{"formula": "cubic C", "sg": "Fd-3m", "case": "cadmium on a lattice site, charge 0, spin 1, about C3v symmetry, nucleus: C with 4 C at 1.50 to 1.57 Å, 1.5 Å from the atom with the most spin, mean of 6 alike", "xc": "hybrid DFT (HSE06)", "smallest-magnitude principal value of the ¹³C hyperfine tensor [MHz]": -5.83, "principal ¹³C hyperfine coupling constant of intermediate magnitude [MHz]": -7.98, "largest-magnitude principal value of the ¹³C hyperfine tensor [MHz]": -9.18, "core polarisation term of the ¹³C isotropic HFCC [MHz]": 0.17}
{"formula": "4H-SiC", "sg": "P63mc", "case": "Be on Si's site next to Sc on Si's site, 4H polytype, charge 0, spin 1/2, on the quasi-cubic site of Si and the quasi-cubic site of Si, about C1 symmetry, nucleus: C with 1 C at 1.50 Å, 2 Si at 1.90 to 1.91 Å and 1 Be at 1.91 Å, with the most spin", "xc": "hybrid DFT (HSE06)", "smallest-magnitude principal value of the ¹³C hyperfine tensor [MHz]": -5.67, "principal ¹³C hyperfine coupling constant of intermediate magnitude [MHz]": -5.86, "largest-magnitude principal value of the ¹³C hyperfine tensor [MHz]": 69.6, "core polarisation term of the ¹³C isotropic HFCC [MHz]": -28.1}